DFT results

formula & space group & functional & remark & result \\
\hline
Pmn21 Cu2HgSiS4(010) on Cmcm CaPtO3(010) & - & r²SCAN+rVV10 & - & d$_{min}$ (film–substrate) 2.86 Å; interface dipole barrier 3.09 eV \\
InSe on In2Se3-oct & - & r²SCAN+rVV10 with HSE06 band edges & this method failed a lab check: barrier for holes & valence band offset ΔE$_{v}$ (positive if lower in the top layer) -0.324 eV \\
trigonal CuScS$_{2}$(11$\bar{2}$0) on cubic TiPtSn(100) & - & r²SCAN+rVV10 with HSE06 band edges & - & valence band offset ΔE$_{v}$ (positive if lower in the substrate) -0.696 eV; conduction band offset ΔE$_{c}$ (positive if lower in the substrate) -0.0532 eV \\
junction between Ga$_{0.8125}$Al$_{0.1875}$N and Al$_{0.75}$In$_{0.25}$N on GaN(10$\bar{1}$0) & - & HSE06 with spin–orbit coupling & - & conduction band offset ΔE$_{c}$ (positive if lower in the first layer) -0.0853 eV; calculated energy gap of the first layer 3.50 eV; calculated energy gap of the second layer 3.60 eV \\
BeTe(110) with an ErSb overlayer & - & DFT (r2SCAN) & - & interfacial energy σ -0.0479 J m⁻² \\
monoclinic Zr$_{6}$C$_{5}$ & C2/m & DFT (r2SCAN) & - & formation energy per atom -0.97 eV atom⁻¹ \\
orthorhombic Ag$_{3}$Sn(001)/orthorhombic PtGe(011) stack & - & r²SCAN+rVV10 & - & separation work 1.43 J m⁻²; d$_{min}$ (film–substrate) 2.44 Å; contact potential difference V$_{CPD}$ -0.362 eV \\
tetragonal Sm$_{2}$O$_{2}$Te(101)/cubic Si(100) stack, fit 3 & - & r²SCAN+rVV10 & - & separation work 0.906 J m⁻²; d$_{min}$ (film–substrate) 1.70 Å; interface dipole barrier -2.59 eV \\